clean Ge(001)-2×1, reaction GeH4(g) → GeH3* + H* (dissociative adsorption; GeH3 goes to the Ge atom and H to the Si atom) at the two atoms of one dimer (bare Ge and bare Si), 2.56 nm² cell; r²SCAN+rVV10; r(Ge-Ge), bond formed, in the product geometry 2.43 Å; length of the newly formed H-Si bond in the product 1.49 Å